crystal; symmetry; case; method; remark; result
vacuum-separated ZrO₂ (011) slab containing 4 cation planes and constructed from the non-centrosymmetric orthorhombic structure (space group Pca2_1); -; polar c axis, 38 Å² surface cell with 3 H₂O adsorbed per face and 1 H⁺ moved from the P+ face to the P− face; r2SCAN+rVV10; not checked against measurements; "surface stress along the 5.27 Å cell edge (tensile positive) -0.65 N/m; surface stress ⊥ 5.27 Å cell edge (+ tensile, − compressive) 0.90 N/m; abs. shear surface stress (along the 5.27 Å cell axis) 0.14 N/m"
reaction Ir(C2H4)2Cp(g) + 5/4 CH3OH(g) → Ir(s) + 9/2 C2H4(g) + 5/4 CO(g); -; -; r2SCAN+rVV10//rev-vdW-DF2; this method missed its lab check, putting depositions too far uphill; "ZPE-uncorrected reaction energy (electronic energies only) 2.07 eV; Gibbs reaction energy at 200 °C, all gases at 1 bar each -0.92 eV; Gibbs reaction energy at 300 °C, all gases at 1 bar each -1.48 eV; Gibbs reaction energy at 400 °C, all gases at 1 bar each -2.03 eV"
gas-phase reaction Mo(CO)5 + Si(NH2)(OSiH3)3 → MoH(NHSi(OSiH3)3)(CO)5; -; "second reactant: a molecular model of an amino group on oxide; surface modeled: silicon oxynitride"; PW6B95-D3(BJ)//ωB97X-D3(BJ); "not checked against measurements; the pair has a much lower bound form, so the molecule may stay on the site instead; the product's new H bridges the metal and a ligand's carbon"; Δ_rH(298 K) 48.2 kJ/mol
a regular O atom near the interface of SiO2 on the polar faces of 4H-SiC; -; 0.9 Å into the amorphous SiO2 from interface 1, the Si face, (0001), of 4H-SiC against SiO2, total charge +1, reaction: H in a bond of the channel → H on the interface's O; HISS + transition-state theory with a kT/h prefactor; "one path at one site in one model; not checked against measurements"; "log10(k_f/s⁻¹) with zero-point energy correction at 125 °C 5.3; log10(k_f/s⁻¹) with zero-point energy correction at 400 °C 8.6; log10(k_rev/s⁻¹) with zero-point energy correction at 125 °C -7.0; log10(k_rev/s⁻¹) with zero-point energy correction at 400 °C 1.4"
monolayer WSe₂ on bilayer MoSe₂ in the AbA CaC AbA stacking configuration; -; atomic planes listed from the bottom, A/B/C for anions, layers strained to share one in-plane unit cell; r2SCAN+rVV10; not checked against measurements; calculated energy gap 1.22 eV
Pd_2/(2×2)-O/Ru(0001) (θ_O = 0.25 ML, O at hcp sites); -; putative global minimum, unreacted with the surface; r2SCAN+rVV10; "this method missed its lab check; the slab's magnetism may be an artefact; this method wrongly makes the bulk metal magnetic"; energy per atom relative to the bulk metal 0.71 eV
interstitial Al atom in amorphous SiOC with 9% C and no H; -; charge state 0, averaged over cells; r2SCAN+rVV10 on r2SCAN geometries; "not checked against measurements; the glass is a bond-switching model; charge or spin leaves the guest in some cells"; activation barrier for moving 10 Å from the ground-state site 3.12 eV
gas-phase reaction In(tfac) → In + tfac; -; tfac: trifluoroacetylacetonato; a collision-limit estimate on ωB97M(2)//PBE0-D3(BJ); "not checked against measurements; spin-orbit coupling is treated only roughly"; "upper-bound log10 k(p→∞) at 200 °C, with k in s⁻¹ -26.5; upper-bound log10 k(p→∞) at 300 °C, with k in s⁻¹ -18.9; upper-bound log10 k(p→∞) at 400 °C, with k in s⁻¹ -13.6"
subsurface interstitial H under the stepped Mo(321) surface; -; the most weakly bound atom of an adsorbed layer of 14.4 H atoms/nm² (8 per cell), with the others left on the surface, most stable site 2.15 to 4.3 Å deep; rev-vdW-DF2; -; "maximum host-atom displacement induced by all H atoms in the cell 0.23 Å; host deformation energy E_def (per cell, all H atoms combined) 0.53 eV"
reaction Cu(acac)2* → Cu(acac)* + acac* on Al-terminated θ-CuAl2(001) precovered with 21.9 Cu per nm²; -; 1.83 nm² cell, acac: acetylacetonate; RPBE//rev-vdW-DF2; "the surface itself rearranges; the layer rearranges into a lower form than its reference; an adsorbed state may be short-lived; it may split as it lands; the barrier may be far too high, as the path may not begin at the reactant's lowest pose; counts from the reactant's rearranged layer; the layer is metastable; the top lies below the separated reactants or products"; E_a from the adsorbed reactant -0.06 eV
clean TiN(100); -; "reaction RuCp2 → C10H9Ru* + H* (by C-H scission, on the surface's metal atoms; RuCp2 = bis(cyclopentadienyl)ruthenium) at a full inhibitor layer of pyridine (bound by pyridine → C5H4N* + ½ H2; 4.5 per nm²), A = 1.78 nm², P = 10 Pa"; transition-state theory on rev-vdW-DF2//r2SCAN+rVV10; "not checked against measurements; from a constrained structure, not a true saddle; other bonds change too; with estimated vibrations"; log10 of the rate constant from the adsorbed state in s⁻¹ at 250 °C -31.7
orthorhombic TiSi (titanium monosilicide); Pnma; B at a vacancy trap on the Ti sublattice, B next to 3 Si and 6 Ti, host Si displaced off the lattice sites, including the vacancy's formation, B taken from α-rhombohedral B, removed Ti referred to the pure element; RPBE on rescaled r2SCAN geometries; not checked against measurements; dissolution energy neglecting zero-point vibrations 3.31 eV
CCHCHC(ads) on O-precovered Rh(111) with an O areal density of 6.0 × 10^14 cm⁻²; -; lateral cell area: 1.01 nm²; rev-vdW-DF2; -; "net Bader charge of the adsorbate -0.50 e; change in surface work function after adsorption -0.60 eV; highest harmonic wavenumber of the adsorbate 3081 cm^-1"
Si₄O₅N₂ with an amorphous structure; -; one He atom, deepest energy well in a single cell, centered 2.92 Å from the closest atom of the undisturbed matrix, with a closest contact of 2.93 Å between He and O; rev-vdW-DF2 on r2SCAN+rVV10 geometries; "not checked against measurements; a learned potential made the glass"; insertion energy (from the gas phase, negative when bound) -0.06 eV
amorphous In-Ga-Zn oxide (In:Ga:Zn = 2:1:3); -; "O atom (of a hydroxyl; neighbours Zn at 2.01 Å (which has 4 O), Zn at 2.02 Å (4 O), Zn at 2.04 Å (4 O); H at 0.979 Å; 0.98 Å from the defect) at interstitial H (charge +1; as a hydroxyl; nearest metals Zn at 2.5 Å, Zn at 2.5 Å, In at 2.7 Å, Zn at 2.7 Å and In at 3.0 Å)"; HSE06 on r2SCAN geometries; "such values missed their lab check; a learned potential made the glass"; "¹⁷O C_Q -5.63 MHz; electric field gradient asymmetry parameter 0.52"
Ta-site Li in amorphous Ru₅₀Ta₅₀; -; mean value over the sites sampled; r²SCAN; "not checked against measurements; a learned potential made the glass; only 2 sites gave a value"; substitutional energy with respect to bulk lithium and bulk tantalum 1.12 eV
orthorhombic TiSi₂ (titanium disilicide); Fddd; vacancy-mediated Ag diffusion, substitutional on the Ti site, paired with V_Ti, lattice parameters a < b < c; r²SCAN; -; "Bader atomic charge of silver in the transition-state configuration -0.36 e; transition-state silver magnetic moment 0.0 μB; V_rel (saddle point) 10.2 Å³; closest Ag-Si contact in the saddle-point configuration 2.49 Å; closest Ag-Ti contact in the saddle-point configuration 2.99 Å"
Al3Lu; Pm-3m; interstitial Lu, in an open site, not as a dumbbell, lowest such form found; RPBE + dilute-defect thermodynamics; not checked against measurements; "E_f^eff (300 °C, stoichiometric) 3.12 eV; effective formation energy at 300 °C with 0.2 at.% excess Al 4.15 eV; effective formation energy at 300 °C with 0.2 at.% excess Lu 1.67 eV"
gas-phase dissociative electron attachment e⁻ + SiMe2(NMe2) → SiMe2⁻ + NMe2; -; -; B2GP-PLYP-D3(BJ)//ωB97X-D3(BJ); not checked against measurements; 0 K thermochemical threshold energy 2.55 eV
bare Cu(111); -; "tetrakis(dimethylamido)hafnium adsorbed on a full inhibitor layer of ethanethiol (bound by EtSH → C2H5S* + ½ H2; 6.1 per nm²), less one molecule per cell,, 1.48 nm² cell"; r2SCAN+rVV10; not checked against measurements; non-dissociative adsorption energy (negative if bound) -0.78 eV
CuAl; C2/m; (310) surface, outer planes as cut: Cu/Al/Cu/Cu at depths of 0.0/0.3/0.6/0.8 Å, axes: 12.1 × 4.1 × 6.9 Å; r2SCAN+rVV10//rev-vdW-DF2; not checked against measurements; work function φ 4.58 eV
amorphous Al₂O₃ surface bearing 7.2 OH groups per nm²; -; "reaction triazole → C2H2N3* + H* (by N-H scission; triazole = 1,2,4-triazole), slab cell with a surface area of 1.11 nm²"; ωB97M-V//r2SCAN+rVV10; "r2SCAN+rVV10 missed its lab check on barriers; includes a surface proton's move; one patch of a glass that a learned potential made; other bonds change too; the slab has a lower form"; transition-state energy relative to the adsorbed state 0.88 eV
wurtzite AlN with B on 25% of the cation sites; -; stress-free, one quasi-random Al36B12N48 cell, uniform polarization reversal through the layered hexagonal structure; r2SCAN+rVV10; not checked against measurements; "ferroelectric switching barrier 300.6 meV per formula unit; energy difference between the reversed and initial states at fixed dopant positions -2.3 meV per formula unit"
free pair of neutral cadmium and iodine atoms; -; zero of energy at infinitely separated atoms, lowest electronic state obtained; scalar-relativistic CCSD(T); "not checked against measurements; less sure, as one determinant describes the pair poorly"; interaction potential at an internuclear distance of 0.9 Å 465.3 eV
gaseous Ir(allyl)⁺; -; cation of: (allyl)iridium; ωB97M-V//ωB97X-D3(BJ); -; ground-state 2S + 1 value 2
orthorhombic NiSi (nickel monosilicide); Pnma; vacancy-mediated Pd diffusion, replacing silicon, paired with a silicon vacancy, b the shortest and c the longest axis; optB86b-vdW on r2SCAN geometries; "the same calculation in r2SCAN missed its lab check; may not be converged with the cell's size; an upper bound"; activation energy of diffusion at a fixed vacancy concentration 1.29 eV
the reaction W(N(CH3)2)2* + H* → W(N(CH3)2)* + HN(CH3)2* on W(110); -; -; r2SCAN+rVV10//rev-vdW-DF2; this method puts whole depositions too far uphill; ΔE_r (each adsorbed species calculated separately) 1.80 eV
amorphous HfO2 with 6.7 OH per nm²; -; "reaction Hf(NMe2)4 → HfC8H24N4(H)* (in which the surface's O-H bond parts, with what it took from the surface in brackets; Hf(NMe2)4 = tetrakis(dimethylamido)hafnium) at a full inhibitor layer of butanethiol (bound by BuSH + OH* → C4H9S* + H2O; 3.3 per nm²), less one molecule per cell,, 1.19 nm² cell"; optB88-vdW//r2SCAN+rVV10; "not checked against measurements; from a constrained structure, not a true saddle; one patch of a glass that a learned potential made"; "energy of the transition state with respect to the separated reactants -1.14 eV; TS energy on the inhibited surface relative to that on the uninhibited surface, each at its best site 1.14 eV"
amorphous InGaZnO4 (cooled at 270 K/ps); -; "O atom (bonded to 1 In, 1 Ga and 1 Zn; 3.34 Å from the defect) at interstitial H (charge +1; as a hydroxyl; nearest metals In at 2.4 Å, In at 2.6 Å, Zn at 2.8 Å, Zn at 2.8 Å and Ga at 2.8 Å)"; LAK on r2SCAN geometries; "such values missed their lab check; a learned potential made the glass"; ¹⁷O C_Q 5.13 MHz
one Mg atom on a free-standing 1H-MoSe₂ sheet missing one complete MoSe_6 trigonal prism; -; -; r2SCAN+rVV10; "this method missed its lab check; the empty opening is metastable"; "−ΔE_ads at the most stable site, relative to the free atom 4.08 eV; E_f at the lowest-energy site (μ_Mg = bulk Mg) -2.27 eV; energy of the most strongly bound site measured from the adatom state on the pristine sheet -3.65 eV"
SiO₂-on-silicon system with (001) substrate orientation; -; "Si atom (bonded to 1 F at 1.61 Å and 3 Si at 2.33 to 2.43 Å; bonded to the added F; 0.8 Å into the Si from the interface) at a Si dangling bond (backed by three Si) with added F (charge 0; at the interface) in a stack"; r2SCAN ΔSCF on HSE06 geometries; "atoms' shifts narrowly missed their lab check; one small model of the interface; the frozen core made Si's shifts 12% too large in test molecules"; Si 2p binding energy shift with respect to the same atom without the defect 1.00 eV
gaseous SnF4(NH3); -; name: amminetetrafluorotin; ωB97M-V without VV10//ωB97X-D3(BJ); -; dipole moment 6.68 D